{"formula": "alpha-Al2O3", "case": "C–H defect pair (C_Al–H_i), charge 0", "xc": "r2SCAN", "Bader atomic charge at a single Al site (distance to defect centre: 3.6 Å) [e]": 2.51}